The (010) facet of In4AlP2As3 in Cm, No. 8 (slab thickness = 6.3 Å) was studied in r2SCAN, where its electron affinity χ equals 4.51 eV.